DFT results

chalcopyrite beryllium silicon nitride [I-42d], under an applied pressure of 10 GPa
functional: DSH
calculated band gap: 5.73 eV

Co7In [Fm-3m]
functional: r2SCAN+rVV10
calculated band gap: 0.00 eV

In3GaSe2S2 [R3m]
functional: HSE06+D3(BJ)
calculated band gap: 1.50 eV

C2ClNO [P-1], under an applied pressure of 6 GPa
functional: DD-RSH-CAM
calculated band gap: 6.03 eV

TaHfN [Cmmm]
functional: optB86b-vdW
calculated band gap: 0.00 eV

V2BaF6 [P-31m]
functional: GGA-PBEsol
remark: not the ground state
calculated band gap: 0.72 eV

ordered Zn0.5Cd0.5Te [Pmc21]
functional: HSEsol
calculated band gap: 1.79 eV

NiAs-type NbS [P63/mmc], +1.5% biaxial strain in the (10-10) plane
functional: PBEsol+DMFT
calculated band gap: 0.00 eV

SnAg2SeTe2 [Cmc21]
functional: DFT-LDA
remark: doubtful: the gap is so narrow that the bands may be crossed or inverted
calculated band gap: 0.02 eV

BaW2O6 [C2/m]
functional: HSE
calculated band gap: 2.50 eV

germania [Pna21], uniaxial strain ∥ [100]: -0.5%
functional: HSE
calculated band gap: 5.68 eV
observed: unstrained GeO2 (rutile, P42/mnm): band gap 4.68 eV

Li3H2F [Immm]
functional: HSE
calculated band gap: 5.59 eV